Computed values

* CsPdBr3 [P63/mmc]: MACE-MPA-0 (machine-learned potential) modulus of rigidity (Hill average) 4.11 GPa, modulus of elasticity (Hill average) 11.14 GPa, elastic constant C11 19.86 GPa, elastic constant C12 7.63 GPa, elastic constant C13 6.80 GPa, elastic constant C33 34.63 GPa
* tetragonal Ti2CoCu [I4/mmm]: PET-OMat-S (machine-learned potential) modulus of rigidity (Hill average) 44.64 GPa, modulus of elasticity (Hill average) 120.1 GPa, elastic constant C11 187.3 GPa, elastic constant C12 86.79 GPa, elastic constant C13 115.8 GPa, elastic constant C33 153.3 GPa